Simulation summary

Crystal  Symmetry  System  Functional  Result
Bi3AlO6  R3  -  LDA  hole effective mass m_h* harmonically averaged over directions 1.550 mₑ
ZnMgO₂  Cm, No. 8  uniaxially strained by +4.5% along [001]  SevenNet-0 (machine-learned potential)  atomic volume 12.5 Å^3/atom